| Crystal | Space group | Case | Method | Remark | Result |
|---|---|---|---|---|---|
| cubic OsAl | No. 221 | Ar bound to the Os vacancy, 8 Al and 6 Os around the argon atom | PBEsol on rescaled r2SCAN geometries | not checked against measurements; the small cell strains the interstitial, raising its energy | vacancy trapping energy of interstitial argon neglecting zero-point energy (positive when trapping is favorable) 6.46 eV; Ar–vacancy binding energy (relative to interstitial Ar, positive for attraction, with r2SCAN ZPE correction) 6.48 eV |
| the aqueous cleavage of the Si-O bond of Si(OSiH3)(CH3)2-OSiH3 (a cluster model of a low-k organosilicate) by H2F3⁻ | - | 3 further explicit waters, etchant at 1 mol/L, associative path | r2SCAN-D4/SMD//B3LYP-D4 | this method missed its lab check | G_rel of the reactant complex (RC) at 25 °C, with the infinitely separated reactants set to zero 30.2 kJ/mol; first transition-state Gibbs energy referenced to infinitely separated reactants (silicon–fluorine bond formation and 2 hydrogen transfers, 25 °C) 72.4 kJ/mol; Gibbs free energy of the intermediate (adduct) relative to the separated reactants at 25 °C 63.0 kJ/mol; G_rel(TS2) at 25 °C (Si–O bond rupture, isolated reactants = 0) 67.9 kJ/mol; relative Gibbs energy of the post-reaction complex (25 °C, separated reactants as zero) 25.4 kJ/mol |
| gas-phase ligand exchange Co(tmeda)Cl2 + Al(CH3)3 → Co(tmeda)(CH3)Cl + Al(CH3)2Cl | - | tmeda: tetramethylethylenediamine | collision-limit rate theory on ωB97M-V//ωB97X-D3(BJ) | not checked against measurements; no saddle was found, and the real rate may be far lower | log10 P_rxn per collision (upper limit, 100 °C, high-P limit) -3.4; log10 P_rxn per collision (upper limit, 200 °C, high-P limit) -2.5; log10 P_rxn per collision (upper limit, 300 °C, high-P limit) -1.9; log10 P_rxn per collision (upper limit, 400 °C, high-P limit) -1.5 |
| interstitial O near the interface of SiO2 on the polar faces of 4H-SiC | - | 4.9 Å into the 4H-SiC from interface 2, the C face, (000-1), of 4H-SiC against SiO2, bonded to 1 C + 2 Si at charge +2, bonded to 3 Si at charge -2 | HSE | one site in one model | net spin magnetic moment in charge state 0 0.00 Bohr magnetons; shortest bond length of the O atom, to C, charge state 0 1.398 Å; IAO partial charge on O (charge state 0) -0.67 e |
| a-Ga2O3 | - | O atom (bonded to 3 Ga; 3.26 Å from the defect) at interstitial H (charge -1; as H on metal; nearest metals Ga at 1.5 Å, Ga at 2.6 Å, Ga at 2.6 Å, Ga at 2.7 Å and Ga at 3.4 Å) | r²SCAN | such values missed their lab check; a learned potential made the glass; usually not the lowest form at this charge | C_Q(¹⁷O) 5.13 MHz; η (EFG) 0.14 |
| gas-phase ligand exchange between RhF6 and Zn(C2H5)2 to form Rh(C2H5)F5 and Zn(C2H5)F | - | - | PW6B95-D3(BJ)//ωB97X-D3(BJ) | not checked against measurements | enthalpy of TS 2 of 2 at 298 K relative to the separated reactants, quartet surface -397.3 kJ/mol |
| clean Ru(0001) | - | band of the scissor of CH2 bonded to three Ru (one mode per cell) at the reacting site after the step Me* → CH2* + H* (earlier: Me is adsorbed alone), cell covering 1.0 square nanometres | GGA-PBEsol | such values missed their lab check in r2SCAN+rVV10; the product may have lower forms | harmonic wavenumber 1504 1/cm |
| gas-phase dissociation V(iPr)Cl3 → V(iPr)Cl2 + Cl | - | - | CCSD(T)//ωB97X-D3(BJ) | not checked against measurements; some of this molecule's thresholds have a large triples correction | bond dissociation energy D_0 3.56 eV |
| clean Ta(110) | - | ordered monolayer of the alcohol C10H5F17O (R-OH → RO* + ½ H2, R = 1H,1H,2H,2H-perfluorodecyl), grafting density 3.26 molecules/nm², 1 per simulation cell | rev-vdW-DF2 | this kind of calculation missed its lab check; such tilts were far too large | tail-group tilt (from surface normal) 34 degrees |
| amorphous In-Zn-O with In:Zn = 5:1 | - | O atom (neighbours Zn at 1.89 Å (which has 4 O), In at 2.13 Å (6 O), In at 2.19 Å (6 O), In at 2.23 Å (5 O)), no defects, quench #5, broadening = 1 eV, energy calibrated to expt. ZnO peak | r2SCAN with a full core hole | not checked against measurements; a learned potential made the glass | oxygen K-edge photoabsorption cross section at peak 1 of 2 1.15 Mb; maximum cross-section σ_max of O K-edge absorption peak 2 of 2 0.87 Mb |
| cubic copper | No. 225 | cleavage fracture on a (100) plane decorated with Pd_Cu substitutional defects, Pd areal density 3.92 nm⁻², i.e. 1 per 4 in-plane primitive cells, uncharged cell, interlayer spacing 1.79 Å at the cut | r²SCAN | - | cohesive stress at a rigid separation of 0.25 Å 18.3 GPa; cohesive stress at a rigid separation of 0.45 Å 23.1 GPa; cohesive stress at a rigid separation of 0.55 Å 23.7 GPa; cohesive stress at a rigid separation of 0.65 Å 23.3 GPa; cohesive stress at a rigid separation of 0.9 Å 20.3 GPa; cohesive stress at a rigid separation of 1.4 Å 12.3 GPa |
| Co(PF3)2(a) → Co(PF3)(a) + PF3(a), CoSi2(110), Co/Si termination | - | - | harmonic transition-state theory on RPBE//rev-vdW-DF2 | - | base-10 logarithm of the forward reaction rate constant in s⁻¹ at 200 °C 8.0; base-10 logarithm of the forward reaction rate constant in s⁻¹ at 300 °C 8.9; base-10 logarithm of the forward reaction rate constant in s⁻¹ at 400 °C 9.5; lg(k_rev/s⁻¹) at 300 °C, site-normalised, unit coverages -5.4 |